Calculated properties

With transition-state theory on optB88-vdW//r2SCAN+rVV10, we obtain for (cyclopentadienyl)tris(dimethylamido)zirconium adsorbed on a full inhibitor layer of butanethiol (bound by BuSH + OH* → C4H9S* + H2O; 3.3 per nm²), less one molecule per cell, on non-crystalline HfO2 with 6.7 surface OH groups per square nanometer (1.19 nm² cell, gas at 10 Pa) (remark: not checked against measurements; one patch of a glass that a learned potential made; with estimated vibrations) a log₁₀ of the equilibrium fractional surface coverage of the undissociated molecule at 250 °C, reactions excluded of -3.6.
Calculations on the reaction MoCl5 → MoCl4* + Cl* at a full inhibitor layer of 1,3-diisopropylimidazol-2-ylidene (bound by IiPr → C9H15N2* + ½ H2; 1.7 per nm²), less one molecule per cell, on clean (100)-oriented TiN surface (1.78 nm² cell, gas at 10 Pa) with transition-state theory on optB88-vdW//r2SCAN+rVV10 (remark: not checked against measurements; its electronic state is in doubt; the product can fall back, so it assumes a further step that takes 1 s; with estimated vibrations) yield a log10 of the net turnover frequency in s⁻¹ at 250 °C, neglecting competing reactions of 1.4, a log10 of the net turnover frequency in s⁻¹ at 400 °C, neglecting competing reactions of 1.2 and a log10 of the net turnover frequency in s⁻¹ at 550 °C, neglecting competing reactions of 1.1.
Calculations on the reaction Si(OH)(OtBu)3 → C12H27O4Si* + H* (by O-H scission, and then H2O leaves to the gas; Si(OH)(OtBu)3 = tris(tert-butoxy)(hydroxy)silane) at a full inhibitor layer of (dimethylamino)trimethylsilane (bound by SiMe3(NMe2) + H* → SiC3H9* + C2H7N; 2.8 per nm²) on amorphous SiO2 with 4.1 OH per nm² (1.45 nm² cell) with HSE06-D3(BJ)//r2SCAN+rVV10 (remark: not checked against measurements; a higher saddle may lie on the way; an unconfirmed saddle; one patch of a glass that a learned potential made; the slab has a lower form) yield a transition-state energy relative to the separated reactants of 2.31 eV, an activation barrier relative to the adsorbed state of 3.11 eV and an increase in TS energy caused by the inhibitor, relative to the uninhibited surface, each at its best site of 2.64 eV.